Simulation summary

r2SCAN+rVV10 run on β-Si3N4(0001) with 6.0 NH2 and 6.0 NH per nm², gain peak (mostly the N-H stretch of hydrogen-bonded NH2 bonded to two Si; the lower in wavenumber of 2 such) in the infrared difference spectrum (after less before, reacting groups only, field normal to the surface, 20 cm-1 line width) of the step N-MoF5* + N2H4 → N-MoF4(NHNH2)* + HF (earlier: MoF6 binds at N-H and loses F as HF; one surface proton had also moved), 1.5 nm² cell (remark: not checked against measurements; the product may have lower forms) finished: per-cell gain in infrared absorption intensity, given as that of one equally tall line = 100 km/mol
r2SCAN+rVV10 run on otherwise H-passivated Si(001)-(2×1) surface, gain peak (mostly the symmetric N-H stretch of NH2 bonded to Ge) in the infrared difference spectrum (after less before, reacting groups only, field normal to the surface, 20 cm-1 line width) of the step NH3(g) → NH2* + H* (at the two atoms of one dimer (bare Ge and bare Ge)), cell area 2.4 nm² (remark: not checked against measurements; this method's intensities are noisy on Si and Ge, and weak ones by twofold or more; the product may have lower forms) finished: per-cell gain in infrared absorption intensity, given as that of one equally tall line = 2.5 km/mol
r2SCAN+rVV10 run on HfO₂(1̄11) (monoclinic, hydroxylated, terminal OH 2.3/nm², bridging OH 2.3/nm²), gain peak (mostly the O-H stretch of hydrogen-bonded OH bonded to two Hf) in the infrared difference spectrum (after less before, reacting groups only, field normal to the surface, 20 cm-1 line width) of the step O-H* + SiMe3(NMe2) → O-SiMe3* + HNMe2, cell area 1.3 nm² (remark: not checked against measurements; the product may have lower forms) finished: per-cell gain in infrared absorption intensity, given as that of one equally tall line = 23 km/mol
r2SCAN+rVV10 run on clean (0001) face of α-phase Al₂O₃, gain peak (mostly the antisymmetric deformation of CH3 bonded to Si; the lower in wavenumber of 2 such) in the infrared difference spectrum (after less before, reacting groups only, field normal to the surface, 20 cm-1 line width) of the step SiMe3(NMe2) → SiMe3* + NMe2*, cell area 1.4 nm² (remark: not checked against measurements; the product may have lower forms) finished: per-cell gain in infrared absorption intensity, given as that of one equally tall line = 2.4 km/mol
r2SCAN+rVV10 run on amorphous SiO₂ surface with 4.1 OH groups per nm², gain peak (mostly the symmetric C-H stretch of CH3 bonded to N) in the infrared difference spectrum (after less before, reacting groups only, field normal to the surface, 20 cm-1 line width) of the step O-H* + SiMe3(NMe2) → O-SiMe2(NMe2)* + CH4, cell area 1.5 nm² (remark: not checked against measurements; one small patch, and a learned potential made the glass; noisy force constants; the product may have lower forms) finished: per-cell gain in infrared absorption intensity, given as that of one equally tall line = 9.0 km/mol
r2SCAN+rVV10 run on Ge(100)-2×1 saturated with one OH and one H per dimer (OH groups aligned on one side of the row), gain peak (mostly the antisymmetric deformation of CH3 bonded to C) in the infrared difference spectrum (after less before, reacting groups only, field normal to the surface, 20 cm-1 line width) of the step O-H* + Hf(NEtMe)4 → O-Hf(NEtMe)3* + HNEtMe, cell area 1.3 nm² (remark: not checked against measurements; this method's intensities are noisy on Si and Ge, and weak ones by twofold or more; the product may have lower forms) finished: per-cell gain in infrared absorption intensity, given as that of one equally tall line = 15 km/mol
r2SCAN+rVV10 run on AlN(10-10), with one NH2 on each top Al and one H on each top N, gain peak (mostly the scissor of NH2 bonded to Al) in the infrared difference spectrum (after less before, reacting groups only, field normal to the surface, 20 cm-1 line width) of the step N-H* + HfCl4 → N-HfCl3* + HCl, 0.9 nm² cell (remark: not checked against measurements; noisy force constants; the product may have lower forms) finished: per-cell gain in infrared absorption intensity, given as that of one equally tall line = 23 km/mol
r2SCAN+rVV10 run on bare Ru(0001), gain peak (mostly the N-H stretch of NH bonded to N and two Ru) in the infrared difference spectrum (after less before, reacting groups only, field normal to the surface, 20 cm-1 line width) of the step N2H4 → NHNH2* + H* (N2H4 dissociates at a bond to H), 1.0 nm² cell (remark: not checked against measurements; the product may have lower forms) finished: per-cell gain in infrared absorption intensity, given as that of one equally tall line = 4.1 km/mol
r2SCAN+rVV10 run on 4H-SiC(0001) passivated with one OH group per surface silicon, gain peak (mostly the antisymmetric C-H stretch of CH3 bonded to Si) in the infrared difference spectrum (after less before, reacting groups only, field normal to the surface, 20 cm-1 line width) of the step O-H* + SiMe3(NMe2) → O-SiMe3* + HNMe2, cell area 1.0 nm² (remark: not checked against measurements; an idealized termination; the product may have lower forms) finished: per-cell gain in infrared absorption intensity, given as that of one equally tall line = 11 km/mol
r2SCAN+rVV10 run on dimerized 2×1 (100) surface of Si₀.₅Ge₀.₅ with one hydrogen atom chemisorbed on each dimer atom, gain peak (mostly the antisymmetric deformation of CH3 bonded to Si) in the infrared difference spectrum (after less before, reacting groups only, field normal to the surface, 20 cm-1 line width) of the step Si-H* + SiMe3(NMe2) → Si-SiMe3* + HNMe2, cell area 1.2 nm² (remark: not checked against measurements; this method's intensities are noisy on Si and Ge, and weak ones by twofold or more; one random arrangement of the alloy; the product may have lower forms) finished: per-cell gain in infrared absorption intensity, given as that of one equally tall line = 8.9 km/mol
r2SCAN+rVV10 run on hydroxylated (1̄11) face of monoclinic-phase ZrO₂ with bridge-bonded OH at an areal density of 4.5 nm⁻², gain peak (mostly the umbrella of CH3 bonded to Si) in the infrared difference spectrum (after less before, reacting groups only, field normal to the surface, 20 cm-1 line width) of the step O-H* + SiMe3(NMe2) → O-SiMe3* + HNMe2, cell area 1.3 nm² (remark: not checked against measurements; the product may have lower forms) finished: per-cell gain in infrared absorption intensity, given as that of one equally tall line = 16 km/mol